DFT results

Q: What does r²SCAN give for LiCuS [F-43m]?
A: The ion-clamped dielectric constant (r²SCAN) is 6.46.

Task: estimate the HSE result for ZnGeN2 [Pmc21, #26] (temperature: 300).
Answer: BTE-predicted c-direction phonon thermal conductivity κph at 300 K in HSE06 76.02 W/m-K

Task: estimate the r²SCAN result for a (10-12)-oriented surface of Hf3V4N8 [P63/mmc, #194].
Answer: surface energy γ 2.18 J m-2

Task: estimate the r²SCAN result for LaMgP2 [P21/c].
Answer: formation energy from the elements -1.11 eV/atom

Task: estimate the Boltzmann equation in r²SCAN result for KZn4ScO6 [R-3m, #166] (temperature: 300).
Answer: lattice thermal conductivity (κxx + κyy + κzz)/3 at 300 K (r2SCAN, BTE) 14.54 W/m-K, κ_lat along the lowest-conductivity axis (T = 300 K, r²SCAN) 7.94 W/m-K, r2SCAN anisotropy ratio (max/min) of the lattice thermal conductivity κL at 300 K 2.2, mean fractional phonon linewidth ⟨Γ/ω⟩ at T = 300 K from r²SCAN 1.5 % and off-diagonal share of the lattice thermal conductivity at 300 K from r2SCAN Boltzmann transport 1.89 %

Q: What does HSE give for Be2Ge3O8 [Pmn21, #31]?
A: The calculated direct band gap is 3.96 eV.

Q: What does r²SCAN give for CoFe2S4 [Imma, #74]?
A: The bulk modulus B is 86 GPa.

Task: estimate the r²SCAN result for YIn2SbO7 [Imma].
Answer: volume per atom 12.6 Å³/atom

Q: What does r²SCAN give for NiIr2O6 [P42/mnm] (remark: the magnetic order is undecided)?
A: The maximum magnetic moment on an individual atom is 1.43 μB, the saturation magnetic polarisation Js is 0.21 T, the magnitude of the spin polarization at the Fermi level is 55 % and the E(lowest non-FM order) − E(FM) is 16 meV per magnetic atom.

Q: What does r²SCAN give for the (11-22) surface of YBi [P-6m2]?
A: The ionisation energy is 4.28 eV.

Q: What does r²SCAN give for Rh3Zn2Al [P-3m1, #164]?
A: The mass per unit volume is 9.76 g/cc, the signed distance to the hull of all other phases (positive above) is 1 meV per atom, the cohesion energy is 4.53 eV/atom and the DOS at EF is 0.32 per eV per atom.

Task: estimate the r²SCAN result for SiSeS [C2/m, #12].
Answer: formation energy from the elements -0.63 eV/atom

As measured, CaWO4 (scheelite, I41/a) has a size of the birefringence of 0.016 (single crystal, at 589 nm) and a refractive index of 1.92 (at 589 nm, mean index).
Task: estimate the r²SCAN0, of the electrons alone, at long wavelengths result for CaWO4 [I41/amd, #141].
Answer: birefringence Δn 0.060 and index of refraction (n) 1.707

Q: What does GGA-PBEsol give for Sn2SbAs [R-3m]?
A: The bulk modulus B is 66 GPa.

Task: estimate the HSE result for BeTaBO5 [P21/c, #14].
Answer: calculated direct band gap 4.47 eV, mass per unit volume 6.86 g/cc and signed distance to the hull of all other phases (positive above) 192 meV per atom

Q: What does HSE give for HfAs2O7 [P63/m, #176]?
A: The calculated bandgap energy is 6.24 eV.

Q: What does r²SCAN give for the (0001) surface of InNb3S6 [P-62m]?
A: The surface energy γ is 0.18 J m-2.

Task: estimate the HSE06+D3 result for Ga16W2O24Se3S [Pm].
Answer: volume per atom 11.6 Å³/atom

Q: What does r²SCAN give for NbVO2 [R-3m, #166]?
A: The maximum magnetic moment on an individual atom is 1.07 μB, the saturation magnetic polarisation Js is 0.09 T, the magnitude of the spin polarization at the Fermi level is 18 % and the E(lowest non-FM order) − E(FM) is -49 meV per magnetic atom.

Q: What does HSE give for Ni2InO4 [R-3m, #166] (remark: the magnetic order is undecided)?
A: The magnetic moment per atom is 0.00 μB per atom.

Task: estimate the r²SCANh result for La2Ti3O9 [C2/m, #12].
Answer: calculated bandgap energy 3.34 eV

Q: What does r²SCAN+rVV10 give for MgGa2Te2Se2 [C2, #5]?
A: The volume per atom is 28.5 Å³/atom.

Task: estimate the r²SCAN result for a (021)-oriented surface of Os2Ga5Al [Cmm2, #35] (remark: may be polar).
Answer: surface energy γ 1.53 J m-2

Q: What does GGA-PBEsol give for B2 ScIr?
A: The calculated bandgap energy is 0.00 eV.

Q: What does r²SCAN give for HgZn3(CN2)4 [I-42m, #121]?
A: The formation energy from the elements is 0.02 eV/atom.

Experiment gives PbZrO3 (Pbam) an electronic permittivity of 4.8.
Task: estimate the r²SCANh result for cubic PbZrO3 [Pm-3m, #221].
Answer: ε_inf 5.82, minimum optical phonon frequency at q = 0 -136 1/cm and frequency of the highest optical mode at the Γ point (LO–TO splitting included) 702 1/cm

Q: What does r²SCAN give for GaAlB2O6 [C2/c]?
A: The shear modulus is 165 GPa and the Young's modulus E is 407 GPa.

Q: What does vdW-DF3-opt2 give for LiBeN [P21/c, #14]?
A: The mass per unit volume is 1.98 g/cc and the signed distance to the hull of all other phases (positive above) is 46 meV per atom.

Task: estimate the r²SCAN+U+rVV10 result for 3R-CuFeO2.
Answer: shear modulus 49 GPa and Young's modulus E 134 GPa

Q: What does phonons alone in PBEsol, with the spins held in order, at 300 K give for WMn3B4 [Pm]?
A: The electron-phonon resistivity ρe-ph at T = 300 K is 31.73 uOhm cm and the electronic mean free path ℓ (300 K, phonon scattering only) is 4.1 nm.

Task: estimate the HSE result for Mg3GaAlTe4 [I-4m2, #119].
Answer: calculated bandgap energy 0.66 eV

Q: What does r²SCAN give for Pt2Be2Zn [Immm, #71] (spin polarisation off)?
A: The mass per unit volume is 12.60 g/cc, the cohesion energy is 4.65 eV/atom and the DOS at EF is 0.195 per eV per atom.